Calculated properties

## near-interfacial O_i defect in an a-Al2O3/a-SiO2 stack, site in a-SiO2 at 5.5 Å from interface no. 1, coordinated by 2 Si in the +1 state and by 2 Si in the -2 state
r²SCAN results
remark: one site in one model; shallow levels aren't counted; includes a wider rearrangement of the stack; the defect moves or rebonds away from this site; its depth differs with its charge
stable charge with the Fermi level at the VBM of amorphous Al2O3: 0.00 e
stable charge with the Fermi level at the CBM of amorphous Al2O3: -2 e